The reaction O-Al(NMe2)2* + H2O → O-Al(NMe2)(OH)* + HNMe2 (co-reactant's ligand exchange; following O-H* + Al(NMe2)3 → O-Al(NMe2)2* + HNMe2; the grafted Al is bonded to one O and one OH of the surface) on α-cristobalite SiO₂(101) surface with 4.9 single silanol groups/nm² (1.63 nm² cell) was studied in HSE06-D3(BJ)//r2SCAN+rVV10 with a ωB97M-V cluster correction (remark: not checked against measurements; includes a rearrangement after desorption; other bonds change too), where its desorption energy E_des of the gaseous product equals -0.46 eV.